DFT results

Formula  Space group  Method  Lightness (L*)  CIE a*  CIELAB b*  C*ab
tetragonal La2MgPd3Sn4  P-4m2  r²SCAN  75  2  5  6
monoclinic Ag7Au2Pt2  C2/m  r²SCAN  82  1  4  4
GeP2  Pa-3  r²SCAN  76  4  -1  4
hexagonal C2GaHf4Sn  P-6m2  r²SCAN  75  4  1  4
orthorhombic Ca2MgZn2  Immm  r²SCAN  90  -3  10  10
rhombohedral BLa2Ni6  R-3m  r²SCAN  78  2  1  2
hexagonal As3CaRh6Si  P-6m2  r²SCAN  76  2  -2  3
T-50 boron  -  r²SCAN  51  15  -8  17
CsCl-type AgY  -  r²SCAN  70  8  7  11
monoclinic N6Sc5Ti  C2/m  r²SCAN  57  -9  -6  11
tetragonal CrPt2Rh  I4/mmm  r²SCAN  85  1  3  3
tetragonal AuMn2  I4/mmm  r²SCAN  74  -1  5  5
orthorhombic CaGa5Pd3  Cmcm  r²SCAN  80  3  6  7
monoclinic N6Ti5Zn  C2/m  r²SCAN  57  24  4  24
monoclinic In6NiRh5  P2/m  r²SCAN  75  1  6  6
rhombohedral AlNi2Y  R-3m  r²SCAN  81  -1  3  4
hexagonal In3NiPt2Y3  P-62m  r²SCAN  78  -4  5  6
tetragonal AuHf2Mn  P4/mmm  r²SCAN  74  5  8  9
trigonal Cu4Zn2Zr3  P-3m1  r²SCAN  75  3  1  3
HfZr2Ni2AuZn3  Amm2  r²SCAN  82  -1  3  3
La6Zn7  R-3m  r²SCAN  87  -1  3  3
orthorhombic AlGa5  Cmmm  r²SCAN  97  0.00  0.00  0.00
NaPd3Si2  Imm2  r²SCAN  75  3  5  6
tetragonal SbSi2Zr5  I4/mcm  r²SCAN  73  -1  2  3